fluorite-type strontium chloride [Fm-3m] was studied in r²SCAN+D4, where its zone-center transverse-optic mode frequency ω_TO equals 144 1/cm. As measured, it has a zone-centre TO phonon of 148 cm⁻¹ (fluorite, 298 K). zincblende boron phosphide was studied in SCAN, where its zone-center transverse-optic mode frequency ω_TO equals 823 1/cm. Measurements on BP (F-43m) find a zone-centre TO phonon of 98.8 meV. zinc-blende ZnSe [F-43m] was studied in revPBE+D3, where its zone-center transverse-optic mode frequency ω_TO equals 215 1/cm. Measurements on it find a zone-centre TO phonon of 213 cm⁻¹. rocksalt lithium chloride [Fm-3m] was studied in HSE06+D3, where its zone-center transverse-optic mode frequency ω_TO equals 224 1/cm. In experiments on it, the zone-centre TO phonon is 191 cm⁻¹ (table mostly at 300 K).